Calculated properties

r²SCAN gives Ba2SnSTe2Se (Immm) a volume per atom of 34 Å³ per atom. r²SCAN predicts that CdHgOTe (P-4, tetragonal) ((001) biaxial strain, ε = -0.75%) has a computed band gap Eg of 0.0 eV. OFR2 gives Sb5Te2 (I4/mmm, tetragonal) (remark: doubtful: it includes the strain energy of another functional's geometry) a formation energy of 0.2 eV atom⁻¹. optB88-vdW predicts that Rb2CaMgSb2 (P-4m2, tetragonal) has an elastic stiffness constant C13 of 13.60 GPa, an elastic stiffness constant C33 of 33.99 GPa, an elastic stiffness constant C44 of 6.18 GPa, a νH of 0.290, a polycrystalline longitudinal sound velocity of 3.184 km/s and an isotropic aggregate VS of 1.732 km/s. r²SCAN+D3(BJ)-ATM predicts that K2Li4UO6 (P-3m1, trigonal) (remark: doubtful) has an effective mass of electrons of 6.52 m0. LAK gives AgAlSiTe4 (I-4, tetragonal) (under uniaxial strain of +2.4% in the [001] direction, other dimensions fixed) an effective mass of electrons of 0.60 m0. r²SCAN predicts that B5PAs3Sb (R3m, rhombohedral) ((0001) biaxial strain, ε = -1%) has a computed smallest valence-to-conduction band gap at the same k-point of 1.837 eV. PBEsol gives Hf4Fe4Cu2Rh2AlIn3 (Fmm2) (-1% biaxial strain in the (001) plane) a N(E) within ~0.4 eV of EF of 0.626 states/eV per atom, a largest on-site spin moment of 1.131 μ_B, an energy relative to the unstrained structure of 2.044 meV per atom and a mean in-plane stress (negative in compression) of -1.992 GPa. rev-vdW-DF2 gives TaNb7 (I4/mmm) a N(E) within ~0.2 eV of EF of 1.472 states/eV per atom. MS-B86bl predicts that NdIrSb (I41md, tetragonal) has a magnetization M of 1.0 μB/atom. HSEsol gives ordered Ba0.5Sr0.5ZrO3 (Pmm2, orthorhombic) a computed smallest valence-to-conduction band gap at the same k-point of 5.085 eV. MEAM (force field) predicts that CrCo5 (P4/mmm, tetragonal) has a volume per atom of 11 Å³ per atom.